Computed values

Task: estimate the r2SCAN result for BaPbIn4O8 (P2/m).
Answer: average distance from Pb to its 6 nearest neighbors 2.544 Å and average distance from Ba to its 6 nearest neighbors 2.633 Å